Benchmark for NaF (Pm-3m)

Bulk modulus. Calculations give 60 GPa with DFT-r2SCAN. Experiment gives 103 GPa (B2, high-pressure phase, extrapolated to zero pressure, static compression).